Computed values

Ta3V7O25 (P4/n) / r2SCAN / B$_0$ 47 GPa
Mo$_8$Si$_{15}$S (#99) / r2SCAN / B$_0$ 212 GPa
YSnI$_5$ (#12) / r2SCAN / B$_0$ 7 GPa
TaPd$_{24}$Cu$_2$Zn$_{10}$Al$_{11}$ (#164) / r2SCAN / B$_0$ 166 GPa
Pt14CuGe (R3m) / PBEsol / B$_0$ 269 GPa
Mg$_2$Ge$_3$O$_8$ (#212) / r2SCAN / B$_0$ 149 GPa
WGe (#123) / r2SCAN / B$_0$ 220 GPa
FeGe3 (P-1) / r2SCAN / B$_0$ 79 GPa
Zr$_3$Sb (#86) / PBEsol / B$_0$ 116 GPa
Lu$_6$Zr$_{13}$N$_{20}$ (#87) / r2SCAN / B$_0$ 226 GPa
Sr$_3$P$_2$ (strontium phosphide) (#206) / r2SCAN / B$_0$ 35 GPa
ScHf$_3$N$_4$Te$_2$ (#164) / r2SCAN / B$_0$ 128 GPa